Crystal; Space group; Case; measured; Theory; Remark; Enthalpy of formation [eV/atom]
Hg2Zn5Se7 (mercury zinc selenide); No. 119; -; -; PBEsol; -; -0.52
Cs2AgAuS2 (cesium silver gold sulfide); No. 187; -; -; PBEsol; -; -0.65
Zn4S2SeTe; No. 156; -; -; LDA; doubtful: it includes the strain energy of another functional's geometry; -0.68
Bi2CN2O2; No. 194; -; -; GAM; -; -0.47
Ti2PtNiCu2Al2; No. 115; -; -; r2SCAN; -; -0.64
La4SnAsTe2; No. 10; -; -; PBEsol; -; -1.41
SbCl5; No. 14; -; -; r²SCAN+D3(BJ); -; -0.89
Sc3Hf2TaRu6 intermetallic; No. 65; -; -; SevenNet-l3i5 (machine-learned potential); -; -0.72
Hf2CdC (hafnium cadmium carbide); No. 63; -; -; PBEsol; -; -0.65
Fe2Pt3Pd2 intermetallic; No. 12; -; -; MACE-MPA-0 (machine-learned potential); -; -0.12
Ga6AlAs6Sb; No. 160; -; -; PBEsol; -; -0.29
Sc5In2N7; C2/m; C2/m order with 38% unlike pairs; -; WC; doubtful: it includes the strain energy of another functional's geometry; -1.43
In5AlN3As3; No. 156; -; -; HSE06; doubtful: it includes the strain energy of another functional's geometry; -0.06
Sn4HgSe5 (tin mercury selenide); No. 139; -; -; PET-OMat-S (machine-learned potential); -; -0.37
SbRhF6; No. 148; -; -; SevenNet-l3i5 (machine-learned potential); -; -1.95
AgGaGeSe4; No. 82; -; -; HSE06; -; -0.48
CuZnHgBSe4; No. 82; -; -; PET-OMAD-S (machine-learned potential); -; -0.28
Ta6MoW4Rh intermetallic; No. 44; -; -; PBEsol; -; -0.19
NaCdPS4; No. 82; -; -; HSE06; -; -0.68
Sr6CSeCl6; P4/mmm; -; -; WC; -; -1.99
Co2NiSn; P4/mmm; -; -; r2SCAN; doubtful: it relaxed to a cell whose proportions differ from the given one's by over 8%; 0.09
ScTiRu intermetallic; No. 189; -; -; PBEsol; -; -0.37
Mo6SnSi (molybdenum tin silicide); No. 123; -; -; LDA; doubtful: it includes the strain energy of another functional's geometry; 0.09
TaVO5 (tantalum vanadium oxide); No. 2; -; -; r2SCAN; doubtful: it includes the strain energy of another functional's geometry; -2.77
Na2O (sodium oxide); No. 164; -; Na2O (Fm-3m): formation enthalpy -415.9 kJ/mol (298 K); HSE06; -; -1.05
Li3CuCl4 (lithium copper chloride); No. 160; -; -; PBEsol; -; -1.50
Sc4WMn5 intermetallic; No. 123; FM ordering; -; rVV10; doubtful: it includes the strain energy of another functional's geometry; 0.06
Zr2TiCu3 intermetallic; No. 123; -; -; r2SCAN; -; -0.11
Fe3Pt intermetallic; No. 123; -; -; LDA; doubtful: it includes the strain energy of another functional's geometry; -0.01
Sn3Ge5Se8; No. 1; -; -; LDA; doubtful: it includes the strain energy of another functional's geometry; -0.31
Na3InCl6 (sodium indium chloride); No. 148; -; -; LDA; -; -1.69
MgLa2TiO6 (magnesium lanthanum titanium oxide); No. 148; -; -; r2SCAN; -; -3.63